First-principles data

formula, symmetry, system, functional, remark, result, lab value
ordered Ta2W0.5Mo2.5, P4/mmm, "neutral Ta vacancy (site 2 of 2), 40-atom supercell, referenced to the pure elements", DFT-PBEsol, -, E_f 5.0 eV, -
CuBSSe, Cc, "(010) surface, 14.4 Å film", r2SCAN+SOC, -, electron affinity (EA) 3.8 eV, -
Ta2TiMgO8, C2, "neutral Ti-on-Ta antisite defect (8-fold site), 24-atom supercell, referenced to the pure elements", SCAN+rVV10, doubtful: it includes the strain energy of another functional's geometry, E_f 2.2 eV, -
SbH4I, P4/nmm, -, HSE06+D3, doubtful: the differences between the cells may be largely numerical noise or rounding, C44 9.77 GPa, -
PdRhIrFe, P4mm, "neutral Ir-on-Rh antisite defect, periodic cell with 32 atoms", DFT-r2SCAN, doubtful, average DOS within approximately ±0.4 eV of the Fermi level 0.920 states/eV per atom; net magnetic moment of the simulation cell (spin only) 0.002 μ_B; maximum local spin moment 3.242 μ_B, -
Ta5Nb2Ni6, R-3m, "(10-11) surface, 8.3 Å film", DFT-HSE06, -, work function Φ 4.3 eV, -
CuCN2 (1 0 0), Cmcm, t_film = 7.4 Å, MS0, -, theoretical bandgap 0.0 eV, -
ordered ZnGe0.5Si0.5N2, I-42m, "neutral Si-on-Ge antisite defect, periodic cell with 40 atoms", DFT-r2SCAN, -, theoretical largest energy gap near the Fermi level 2.323 eV; theoretical HOMO-LUMO energy gap ΔEHL 2.323 eV, -
ordered Ga0.75Al0.25BN2, Cm, "neutral N vacancy (site 5 of 6), periodic cell with 32 atoms", r2SCAN+rVV10, -, theoretical largest energy gap near the Fermi level 1.670 eV; theoretical HOMO-LUMO energy gap ΔEHL 0.554 eV, -
2H-GaAs, -, "Ga-site B, 1 in every 18 substituted", DFT-PBEsol, -, theoretical largest energy gap near the Fermi level 0.462 eV; theoretical HOMO-LUMO energy gap ΔEHL 0.462 eV, "undoped GaAs (cubic, F-43m): band gap = 1.4 eV (298 K)"
Sn3ZrSe8, P2/m, "freestanding sheet, layer count 1", r2SCAN+D3(BJ)-ATM, -, ionization potential 6.4 eV, -
InAl3PAs3, Pmm2, "neutral As-on-P antisite, 32-atom cell", DFT-HSE06, -, theoretical largest energy gap near the Fermi level 1.918 eV; theoretical HOMO-LUMO energy gap ΔEHL 1.918 eV, -